Computed values

[r²SCAN] SnGe2SeTe2 (space group No. 164), +2% biaxial strain in the (11-20) plane: ε_⊥ (normal to the (11-20) plane) = -1.121 %
[r²SCAN] α-Ti (space group P63/mmc), -0.5% biaxial strain in the (11-20) plane: ε_⊥ (normal to the (11-20) plane) = 0.465 %
[HSE] alpha-boron (space group No. 166), +1.6% biaxial strain in the (11-20) plane: ε_⊥ (normal to the (11-20) plane) = -0.435 %
[GGA-PBEsol] hexagonal zinc sulfide, +1.5% biaxial strain in the (11-20) plane: ε_⊥ (normal to the (11-20) plane) = -1.192 %
[r²SCAN] Al4Ga4Sb5As3 (space group No. 156), -2.25% biaxial strain in the (11-20) plane: ε_⊥ (normal to the (11-20) plane) = 1.526 %
[r²SCAN] Y2NiGe3 (space group P6/mmm), +3% biaxial strain in the (11-20) plane: ε_⊥ (normal to the (11-20) plane) = -1.473 %
[r²SCAN] Sn2NiCoIn2 (space group No. 160), +1.6% biaxial strain in the (11-20) plane: ε_⊥ (normal to the (11-20) plane) = -1.449 %
[GGA-PBEsol] TiRbBr3 (space group No. 194), -1.6% biaxial strain in the (11-20) plane: ε_⊥ (normal to the (11-20) plane) = 1.367 %
[r²SCAN] Sn4Rh (space group No. 152), +1% biaxial strain in the (11-20) plane: ε_⊥ (normal to the (11-20) plane) = -0.827 %
[r²SCAN] Cu11Ir (space group No. 189), -1.5% biaxial strain in the (11-20) plane: ε_⊥ (normal to the (11-20) plane) = 1.677 %
[HSE] NiPt2Zr3Ge3 (space group No. 156), -0.5% biaxial strain in the (11-20) plane: ε_⊥ (normal to the (11-20) plane) = 0.399 %
[r²SCAN] BaCoZnAl (space group R3m), +3% biaxial strain in the (11-20) plane: ε_⊥ (normal to the (11-20) plane) = -1.671 %
[GGA-PBEsol] hexagonal cerium(III) oxide, -1.5% biaxial strain in the (11-20) plane: ε_⊥ (normal to the (11-20) plane) = 1.481 %
[r²SCAN] Cd2BaP2 (space group No. 164), +3% biaxial strain in the (11-20) plane: ε_⊥ (normal to the (11-20) plane) = -1.601 %
[r²SCAN] ordered Sn1.25Si0.75Pb (space group No. 156), +1.5% biaxial strain in the (11-20) plane: ε_⊥ (normal to the (11-20) plane) = -0.973 %
[r²SCAN] ditungsten carbide (W2C) (space group No. 162), +1% biaxial strain in the (11-20) plane: ε_⊥ (normal to the (11-20) plane) = -0.846 %
[r²SCAN] MoW4TaN6 (space group No. 187), -1.5% biaxial strain in the (11-20) plane: ε_⊥ (normal to the (11-20) plane) = 1.068 %
[GGA-PBEsol] Eu3HgSTe3 (space group R3m), +1% biaxial strain in the (11-20) plane: ε_⊥ (normal to the (11-20) plane) = -0.964 %
[HSE] zinc telluride (ZnTe) (space group No. 181), -3.6% biaxial strain in the (11-20) plane: ε_⊥ (normal to the (11-20) plane) = 3.102 %
[r²SCAN] AlTi2N MAX phase, +0.75% biaxial strain in the (11-20) plane: ε_⊥ (normal to the (11-20) plane) = -0.356 %
[r²SCAN] h-ZrRuP (space group P-62m), -1% biaxial strain in the (11-20) plane: ε_⊥ (normal to the (11-20) plane) = 0.921 %
[HSE] Al2TeO6 (space group P-31m), +3% biaxial strain in the (11-20) plane: ε_⊥ (normal to the (11-20) plane) = -1.847 %
[GGA-PBEsol] A-lanthanum oxide, +1% biaxial strain in the (11-20) plane: ε_⊥ (normal to the (11-20) plane) = -0.987 %
[r²SCAN] vanadium aluminum carbide MAX phase, -1.6% biaxial strain in the (11-20) plane: ε_⊥ (normal to the (11-20) plane) = 1.020 %